{"compound": "C-type Y2O3", "system": "hydrogen in an interstitial position, charge 0, spin 1/2, about C3 symmetry, nucleus: Y with 6 O at 2.25 to 2.33 Å, 4.43 Å from the atom with the most spin, mean of 3 alike", "method": "PBEsol on HSE06 geometries", "remark": "this charge is never the stable one", "net unpaired spin inside the atomic Voronoi polyhedron [electrons]": 0.002}
{"compound": "O–H⁺ bonded proton at the (110)-plane 180° domain wall in Pca2₁ orthorhombic HfO2", "system": "with the tetragonal pattern reversed and the polar layers in register, charge +1, defect at (0.25, 0.75, 0.25) of the non-polar parent's cell, 3-fold O site, one defect per 73 Å² of wall", "method": "r2SCAN+rVV10", "remark": "not checked against measurements; uncorrected for its images' field, which can attract the wall", "trapping energy of the defect at the domain wall, positive if attractive [eV]": 0.154, "absolute energy difference between the two domains [eV]": 0.000}
{"compound": "GaN:Mg (P6_3mc, N_Mg = 9.2×10²⁰ cm⁻³, substitutional on 2.08% of the Ga sublattice)", "system": "periodic array of neutral dopants, at the undoped r2SCAN lattice, no spin-orbit coupling", "method": "HSE06 on r2SCAN geometries", "remark": "not checked against measurements", "valence-band shift ΔE_v relative to the undoped crystal, aligned at the host cores [eV]": 0.098, "spectral weight retained by the valence band edge [%]": 97, "Mg contribution to the valence band maximum [%]": 0.3, "dopant-induced CB edge shift (host-core reference) [eV]": 0.076, "retained spectral weight at the conduction band minimum (CBM) [%]": 99, "percentage contribution of magnesium to the conduction band minimum (CBM) [%]": 0.2}
{"compound": "Ga-doped monoclinic ZrO2 (P21/c) with Ga on 6.25% of cation sites and charge-compensating vacancies on 1.56% of O sites", "system": "clamped to the polar phase's (001) plane at +3% biaxial strain, in its own lowest orientation, one quasi-random Zr30Ga2O63 cell", "method": "r2SCAN+rVV10", "effective coordination number of Ga": 4.8, "mean interatomic distance from Ga to its bonded neighbors [angstrom]": 1.972, "effective coordination number of Zr": 6.5, "mean interatomic distance from Zr to its bonded neighbors [angstrom]": 2.138, "effective coordination number of O": 3.3, "mean interatomic distance from O to its bonded neighbors [angstrom]": 2.131}
{"compound": "an O vacancy in amorphous In-Zn oxide (In:Zn = 1:1)", "system": "162-atom sample no. 3", "method": "DFT (r2SCAN)", "remark": "a learned potential made the glass; not checked against measurements", "site-averaged energy over all O sites above the lowest-energy form found, q = +2, locally relaxed [eV]": 1.20, "SD of the energy distribution over all O sites, charge +2, each site only locally relaxed [eV]": 0.66}
{"compound": "Si", "system": "carbon-vacancy complex, net spin 0 μB at charge 0 and 1 μB at charge -1", "method": "DD-r2SCAN", "remark": "the spin is unsure; may be a broken-symmetry spin state; such values missed their lab check", "PL FWHM (0 K, electron capture, initial charge 0) [eV]": 0.14, "PL band width W(0 K) for hole capture by the -1 state [eV]": 0.14}
{"compound": "a-InGaZnO4 cooled at a rate of 3 × 10¹² K/s", "system": "Zn atom (bonded to 4 O at 1.94 to 2.06 Å), defect-free, quenched sample 3", "method": "HSE06 on r2SCAN geometries", "remark": "such values missed their lab check; a learned potential made the glass", "zinc-67 quadrupolar coupling C_Q [MHz]": -15.4}
{"compound": "EtI adsorbed on amorphous SiO2 with 4.1 Si-CH3 per nm²", "system": "coverage 0.69 per nm², intact", "method": "r2SCAN+rVV10", "remark": "one small patch, and a learned potential made the glass", "surface distortion energy [eV]": 0.03, "adsorbate strain energy (distortion/interaction analysis) [eV]": 0.00, "interaction energy of the deformed adsorbate and surface [eV]": -0.53, "E_ads,nl (nonlocal dispersion part of the adsorption energy) [eV]": -0.35}
{"compound": "dissociative (e,2e) reaction of gas-phase MnCl3 leading to neutral MnCl2 and the Cl⁺ ion", "method": "B2GP-PLYP-D3(BJ)//ωB97X-D3(BJ)", "remark": "not checked against measurements", "thermochemical reaction threshold ΔE(0 K) [eV]": 14.37}
{"compound": "AlN", "system": "carbon on the aluminum site, in its lowest form at each charge", "method": "hybrid DFT (HSE06)", "remark": "not checked against measurements", "defect relaxation volume in charge state -1 at E_F = E_VBM [Å^3]": -5.3, "relaxation volume ΔV_rel of the -1 charge state, Fermi energy at the conduction band edge [Å^3]": -12.3, "strain derivative of the defect formation energy, dE_f/dε, for biaxial tension in the (001) plane, q = -1, E_F at the VBM [meV/%]": -21, "dE_f/dε for uniaxial stress ∥ [100] (ε > 0 in tension, q = -1, E_F = E_VBM, min. over orientations) [meV/%]": -55, "max ∂E_form/∂ε for [100] uniaxial stress, tension positive, maximum taken over orientations, charge state q = -1, ε_F = VBM [meV/%]": 88}
{"compound": "gaseous YCl3(PH3)", "system": "name: trichloro(phosphine)yttrium", "method": "ωB97M-V without VV10//ωB97X-D3(BJ)", "permanent electric dipole moment [D]": 3.88}
{"compound": "SiO2/4H-SiC (polar faces, model 2)", "system": "C atom (bonded to 3 Si at 1.78 to 1.79 Å; 0.0 Å from the defect's centre; 0.8 Å into the 4H-SiC from the interface at the C face (000-1) of 4H-SiC) at a C dangling bond (backed by three Si) (charge -1; 0.8 Å into the 4H-SiC from the interface at the C face (000-1) of 4H-SiC) in a stack", "method": "hybrid DFT (HSE06)", "remark": "one small model of the interface", "C IAO charge (ground state) [e]": -1.19}
{"compound": "dissociation of adsorbed cyclo[C(CH2CH3)(SiCl2)CHCHCHCH] into adsorbed EtCp and SiCl2 on the Ni/Si-terminated (111) surface of NiSi", "method": "rev-vdW-DF2", "remark": "this method missed its lab check; a lower path, on which other bonds change too, may exist; a much lower path may exist", "intrinsic activation energy of the surface step, from the adsorbed reactant [eV]": 1.65}
{"compound": "wurtzite ZnO with Mg on 33.3% of the cation sites", "system": "(0001) film at -3% biaxial strain, one quasi-random Zn32Mg16O48 cell", "method": "DFT-PBEsol", "remark": "the same calculation in r2SCAN+rVV10 missed its lab check", "basal-plane high-frequency permittivity ε_∞,11, 3 ∥ c": 4.07, "ε∞ (E ∥ c)": 4.23}
{"compound": "bixbyite In2O3", "system": "germanium on the indium site neighboring fluorine in an interstitial position, charge +1, spin 1/2, on the In site with 6 O at a mean 2.18 Å, about C1 symmetry, nucleus: In with 6 O at 2.12 to 2.31 Å, 4.45 Å from the atom with the most spin", "method": "r2SCAN on HSE06 geometries", "remark": "a lower, rearranged state exists; the isotropic part lacks core polarization", "A_iso(¹¹⁵In) [MHz]": -49.2, "b(¹¹⁵In) (A∥ = a + 2b) [MHz]": 3.95}
{"compound": "4H-SiC", "space_group": "P63mc", "system": "copper in an interstitial position, 4H polytype, charge +1, no free-carrier scattering, 1e20 defects/cm³, averaged over directions", "method": "r2SCAN + T-matrix and Boltzmann transport", "remark": "this method missed its lab check on dopants that give free carriers; the defect's scattering is probably a little low", "κ_lat(200 K) [W m-1 K-1]": 296, "κ_lat(400 K) [W m-1 K-1]": 137, "κ_lat(600 K) [W m-1 K-1]": 93.4}
{"compound": "Sc-doped AlN in the planar-constrained layered hexagonal phase (33.3% cation substitution, dopants sequentially filling neighboring (0001) planes)", "system": "stress-free, Al32Sc16N48 cell", "method": "HSE06 on r2SCAN+rVV10 geometries", "remark": "not checked against measurements", "relative energy with respect to the wurtzite phase [meV per formula unit]": 65.3}
{"compound": "Rh(111): C2H6* → 2 CH3*", "method": "harmonic transition-state theory on optB88-vdW//rev-vdW-DF2", "remark": "the same calculation in rev-vdW-DF2 missed its lab check on barriers", "log10 of the forward rate constant in s⁻¹ at 200 °C": -9.1, "log10 of the forward rate constant in s⁻¹ at 300 °C": -5.5, "log10 of the forward rate constant in s⁻¹ at 400 °C": -3.0, "300 °C reverse rate constant per site at unit coverages, log10(k/s⁻¹)": -1.4, "log10 of the reactive sticking coefficient at 300 °C": -16.7}
{"compound": "free-standing HfO2 slab (parent phase: monoclinic P21/c, orientation: (111), cation layers: 5)", "system": "with 1 × (O replaced by 2 Cl) on each face per 49 Å² cell", "method": "r2SCAN+rVV10", "remark": "not checked against measurements", "mean bond length of surface oxygen with 3 cation neighbours [angstrom]": 2.14, "average Bader charge of 3-fold coordinated surface O [e]": -1.33, "mean bond length of surface oxygen with 4 cation neighbours [angstrom]": 2.18, "average Bader charge of 4-fold coordinated surface O [e]": -1.34}
{"compound": "clean (0001)-oriented α-Al2O3 surface", "system": "surface Al atom (bonded to H and 3 O; 0.6 Å above the adsorbate-free surface's top heavy atom) beside reacted AlHMe2 (split into CH3Al (on O), H (on Al) and CH3 (on Al)), coverage 0.73 per nm²", "method": "HSE06 ΔSCF on r2SCAN+rVV10 geometries", "remark": "its lab check passed, but had no case like this; its calibration, in a metal, may not carry over; other products may be lower", "Al 2p3/2 binding energy (referenced to the vacuum level of the adsorbate-free surface, calibrated to one measured line) [eV]": 77.75}
{"compound": "a-Sn-Zn-O (Sn:Zn = 1:2) containing an H_i defect", "system": "charge -1, as a hydroxyl whose O is bonded to Zn at 2.11 Å, Zn at 2.12 Å, Sn at 2.25 Å, with the next O 2.2 Å from H", "method": "DFT (r2SCAN)", "remark": "a learned potential made the glass; this method's wavenumbers just missed their lab check", "ω(O-H), harmonic stretch [1/cm]": 3686, "R_O-H [angstrom]": 0.968, "Bader charge of the hydrogen atom [e]": 0.55}
{"compound": "gaseous TiClI", "system": "name: chloroiodotitanium", "method": "PBE0-D3(BJ)//ωB97X-D3(BJ)", "remark": "the singlet is spin-contaminated, so the true gap is probably about twice this", "E(singlet) − E(triplet) [eV]": 0.41}
{"compound": "the aqueous reaction H3PO4 + SiF(OH)2(OSiH3) → SiF(OH)2(OP(O)(OH)2) + SiH3(OH)", "system": "undissociated molecules at 1 mol/L in pure water, no explicit solvent", "method": "r2SCAN-D4/SMD//B3LYP-D4", "remark": "checked against only a few measurements", "free energy of reaction ΔG_r (T = 25 °C) [kJ mol⁻¹]": 16.9}
{"compound": "GaP", "system": "tantalum on the gallium site, neutral, 2 unpaired electrons", "method": "DFT-PBEsol", "remark": "from a small supercell, whose images affect the defect strongly", "tantalum–phosphorus distance for the 4 closest phosphorus neighbors [angstrom]": 2.40, "longitudinal force constant Φ_L(Ta–P) for the 4 P atoms nearest to Ta [eV/Å²]": 10.5}
{"compound": "bare Ru(0001) slab", "system": "bis(ethylcyclopentadienyl)ruthenium adsorbed on a full inhibitor layer of trichloro(propyl)silane (bound by Si(nPr)Cl3 → SiC3H7Cl* + 2 Cl*; 1.3 per nm²), less one molecule per cell,, 1.57 nm² cell", "method": "rev-vdW-DF2//r2SCAN+rVV10", "remark": "not checked against measurements", "molecular ΔE_ads (negative for binding) [eV]": -2.38}
{"compound": "O3 adsorbed on hydroxylated monoclinic ZrO2(-111), with 4.5 bridging OH per nm²", "system": "coverage 0.75 per nm², intact", "method": "HSE06-D3//r2SCAN+rVV10", "remark": "not checked against measurements", "adsorption energy, defined as E(adsorbate/surface) − E(surface) − E(free adsorbate) [eV]": -0.61}
{"compound": "OH⁻-induced Si-Si cleavage of Si(OSiH3)(SiH3)2-SiH3 in water (a cluster model of the Si side of the Si/native oxide interface)", "system": "3 further explicit waters, etchant at 1 mol/L, associative path", "method": "LC-ωPBE-D3(BJ)/SMD//B3LYP-D4", "remark": "this method missed its lab check; in ωB97M-V/SMD it lies below a neighboring minimum, so is no barrier from that side", "Gibbs free energy of the first transition state (Si-O bond formation and H transfer) relative to the separated reactants at 25 °C [kJ mol⁻¹]": 35.6, "relative Gibbs energy of the third transition state (hydrogen transfer, 25 °C, separated reactants = 0) [kJ mol⁻¹]": 23.9}
{"compound": "AlH3F* + TiF3* -> TiHF3* + AlH2F* on Al-terminated Al3Ti (110)", "method": "rev-vdW-DF2", "remark": "this method puts whole depositions too far uphill", "reaction energy relative to isolated adsorbed species, without coadsorbate interactions [eV]": -0.62}
{"compound": "beta-Ga2O3", "system": "phosphorus on the oxygen site, threefold (two tetrahedral Ga neighbors) O site, charge -1, P relaxed off the site, no free-carrier scattering, 1e20 defects/cm³", "method": "PBEsol (partly with r2SCAN force constants) + T-matrix and Boltzmann transport", "remark": "the same calculation in r2SCAN missed its lab check on dopants that give free carriers; the defect's scattering is probably a little low", "mean phonon scattering rate at 1.5 THz due solely to defect-induced IFC changes [ns⁻¹]": 9.3, "mean phonon scattering rate at 2 THz due solely to defect-induced IFC changes [ns⁻¹]": 64, "mean phonon scattering rate at 3 THz due solely to defect-induced IFC changes [ns⁻¹]": 100, "mean phonon scattering rate at 4 THz due solely to defect-induced IFC changes [ns⁻¹]": 96, "mean phonon scattering rate at 6 THz due solely to defect-induced IFC changes [ns⁻¹]": 98}
{"compound": "gaseous AlOBr", "system": "name: bromooxoaluminium", "method": "ωB97M-V//ωB97X-D3(BJ)", "energy change on structural relaxation of the cation after vertical ionization [eV]": -0.27, "E(anion//anion) − E(anion//neutral) [eV]": -0.67}
{"compound": "indium gallium oxide (amorphous, 3 In per 1 Ga)", "system": "O atom (bonded to 4 In at 2.12 to 2.39 Å), defect-free, quenched sample 2", "method": "DFT (r2SCAN)", "remark": "such values missed their lab check; a learned potential made the glass", "electric quadrupole coupling constant C_Q of the O-17 nucleus [MHz]": 3.25, "EFG asymmetry parameter η": 0.60}
{"compound": "interstitial H in amorphous Ga-Zn oxide (Ga:Zn = 1:1)", "system": "mean over sites, Fermi level at the conduction band minimum, against ½H2", "method": "HSE06 (relaxed in HSE06)", "remark": "a learned potential made the glass; not checked against measurements", "E_f (q = +1) [eV]": -0.07, "formation energy E_f of the -1 charge state (-1 state restricted to the hydride) [eV]": 0.56}